Simulation summary

When PdPtCuIn [I-4m2] is calculated with r²SCAN, the ε_1 at 633 nm is -5.1 and the ε_2 at 633 nm is 16.
We ran r²SCAN on Pd15P2 [R-3] and found that its ρλ along the worst axis is 23.5 ×10⁻¹⁶ Ω m².
When EuSi2 [P6/mmm] is calculated with r²SCAN, the formation energy from the elements is -0.53 eV/atom.
We ran r2SCAN+rVV10 on Ca2PtBi [P4/mmm] and found that its ρλ along the worst axis is 48.4 ×10⁻¹⁶ Ω m².
We ran r²SCAN on BaCu2Ge2 [I4/mmm] and found that its unscreened plasma energy of the conduction electrons is 5.18 eV, its lowest of the three principal unscreened plasma energies is 4.98 eV, its energy of the lowest plasmon mode is 10.57 eV, its solar absorptance at zero transmittance is 46 %, its visible transmittance T_vis at a film thickness of 10 nm is 29 % and its spectral width of the hyperbolic regime is 0.00 eV.
We ran r²SCAN on Y2Pt2Ga [C2/c] and found that its reflectivity for light of wavelength 450 nm is 43 %, its reflectivity for light of wavelength 550 nm is 52 %, its reflectivity for light of wavelength 633 nm is 59 % and its reflectivity for light of wavelength 650 nm is 59 %.
When NaTl2UCl6 [C2/m] is calculated with r2SCAN+U, the U spin moment magnitude (with SOC) is 2.60 μ_B and the total spin mag. moment incl. SO coupling is 2.90 μB per formula unit.
When EuSc2Te4 [P2/m] is calculated with r2SCAN+rVV10, the magnetic moment at the Eu site is 6.84 μ_B.
When Li5Ni3Sn2O10 [P-1] is calculated with r2SCAN+U, the formation energy from the elements is -1.81 eV/atom.
When CrGeMoO6 [P42nm] is calculated with r2SCAN+U, the Mo 4d electron count per atom (filled states) is 3.5, the molybdenum 4d band centre (filled states only, valence band top at zero) is -4.30 eV, the O 2p electron count per atom (filled states) is 4.9 and the oxygen 2p band centre (filled states only, valence band top at zero) is -3.71 eV.
When BaLaFe2O6 [Fm-3m] is calculated with r2SCAN+U, the Fe 3d electron count per atom (filled states) is 5.6, the Fe 3d-band center vs. E_F (occupied states) is -6.39 eV, the O 2p electron count per atom (filled states) is 5.1 and the O 2p-band center vs. E_F (occupied states) is -3.04 eV.
We ran r²SCAN on RuAsP [Pmn21] and found that its energy above the convex hull is 6 meV per atom, its crystal binding energy relative to isolated atoms is 4.75 eV/atom and its mass density is 7.30 g/cm³. In the lab, RuAsP (loellingite, Pnnm) shows a density of 7.41 g/cm³ (298 K).
We ran r2SCAN+rVV10 on C6H6ONBr [P21] and found that its energy above the convex hull is 318 meV per atom, its crystal binding energy relative to isolated atoms is 4.76 eV/atom and its mass density is 2.02 g/cm³.
We ran r2SCAN+rVV10 on CuAsO3 [Pmma] and found that its d ln M/d ln V is -0.16 and its modulus of hydrostatic compression is 53.2 GPa.
We ran r2SCAN+U on Li2NiNpO6 [P1] and found that its V_zz(Ni) is 1.53 ×10²¹ V/m², its nickel electric field gradient (EFG) asymmetry parameter is 0.13, its magnitude of e²qQ/h at the Ni site is 5.98 MHz and its highest Ni NQR frequency is 3.00 MHz.
We ran r²SCAN on BaAuGa3 [Cmcm] and found that its formation energy from the elements is -0.59 eV/atom.
We ran r²SCAN on Ti4PtIn [C2/m] and found that its spectral width of the hyperbolic regime is 0.00 eV and its average interband ε₂ between 800 and 2500 nm is 40.
We ran r²SCAN on Ir3Zn8 [C2/m] and found that its ρλ along the worst axis is 21.6 ×10⁻¹⁶ Ω m².
When CrCo2B4 [Immm] is calculated with r²SCAN, the shear modulus of elasticity is 187 GPa, the elastic modulus is 464 GPa, the Poisson's ratio is 0.24, the mass density is 6.69 g/cm³, the modulus of hydrostatic compression is 295 GPa and the elastic anisotropy (universal index) is 0.07.
When CaNi6As4 [P-6m2] is calculated with r²SCAN, the average interband ε₂ between 800 and 2500 nm is 37.
When CsTlRhF6 [P312] is calculated with r²SCAN, the electron effective mass is 50.00 m₀.
When CaCoTa2N4 [Cmcm] is calculated with r²SCAN, the calculated band gap is 0.00 eV.
When Sr2Pd4AlGe3 [P-4m2] is calculated with r²SCAN, the ε_1 at 633 nm is -12 and the ε_2 at 633 nm is 13.
We ran r²SCAN on CsFe2Cl8 [C2/m] and found that its molecular-field ordering temperature is 202 K, its asymptotic Curie temperature is 149 K, its spin wave (SW) bandwidth W_SW is 44 meV, its highest magnon speed is 7.8 km s⁻¹ and its smallest spin wave velocity is 1.3 km s⁻¹.
We ran r²SCAN on Ca2MgAu2Al3 [Cm] and found that its ε_1 at 633 nm is 1.5 and its ε_2 at 633 nm is 16.
When KNa4BiO5 [C2/m] is calculated with HSE, the calculated lowest direct bandgap is 2.47 eV, the calculated band gap including spin-orbit coupling is 2.35 eV and the calculated minimum vertical band gap in the presence of SOC is 2.49 eV.
When Mg3Rh2PtZn3 [P-62m] is calculated with r²SCAN, the reflectivity for light of wavelength 450 nm is 48 %, the reflectivity for light of wavelength 550 nm is 52 %, the reflectivity for light of wavelength 633 nm is 56 % and the reflectivity for light of wavelength 650 nm is 57 %.
We ran r²SCAN on Ti5RhPt4 [P4/mmm] and found that its plasma frequency is 4.59 eV, its r.m.s. Fermi speed is 4.24 ×10⁵ m/s, its ρ_0λ product is 10.7 ×10⁻¹⁶ Ω m², its minimum plasma energy ħω_p is 4.19 eV, its maximum Drude plasma frequency is 4.77 eV and its resistivity–mean free path product along the best axis is 9.70 ×10⁻¹⁶ Ω m².
We ran r2SCAN+rVV10 shifted to the HSE06 gap on IrTe8I5 [P-1] and found that its calculated offset of the absorption onset above the band gap is 0.06 eV, its energy at which direct absorption first reaches 10 per micrometre is 1.70 eV, its absorption coefficient at 589 nm from direct transitions is 35 per μm and its photovoltaic efficiency limit of a 0.5 μm film from direct optical transitions is 31.4 %.
When ScRh3B4 [P63/m] is calculated with r²SCAN, the bulk modulus is 240 GPa.
When ZrTi2Al5 [I4/mmm] is calculated with r²SCAN, the shear modulus of elasticity is 85.8 GPa, the elastic modulus is 206 GPa, the Poisson's ratio is 0.20, the mass density is 4.02 g/cm³, the modulus of hydrostatic compression is 115 GPa and the elastic anisotropy (universal index) is 0.24.
When ordered SrPt2Sb0.5As1.5 [P-4m2] is calculated with r²SCAN, the As 4s electron count per atom (filled states) is 1.7, the As 4s-band center vs. E_F (occupied states) is -11.61 eV, the As 4p electron count per atom (filled states) is 3.7 and the As 4p-band center vs. E_F (occupied states) is -4.23 eV.